Simulation summary

- VNb2 (I4/mmm): PBEsol+DMFT largest lasting moment of a d shell in the paramagnet 0.451 μB, largest instantaneous moment of a d shell 1.916 μB, mass enhancement of the quasiparticles 1.264